Formula & System & Theory & Outward normal displacement of Ga at t = 13.39 fs [Å] & Outward normal displacement of Ga at t = 24.66 fs [Å] & Outward normal displacement of Ga at t = 40.1 fs [Å] & Outward normal displacement of Ga at t = 54.31 fs [Å] & Outward normal displacement of Ga at t = 72.34 fs [Å] & Outward normal displacement of Ga at t = 91.89 fs [Å] \\
\hline
GaP(110) surface without adsorbates & recoil ejection of Ga from the surface, single recoil event of 7.103 eV, Ga knocked outward at 0° to the surface normal, starting 0.60 Å below the highest atom, 3 Ga-P bonds to the substrate, 1.25 nm² supercell at 0 K & r2SCAN molecular dynamics & 0.58 & 1.02 & 1.56 & 2.00 & 2.54 & 3.08 \\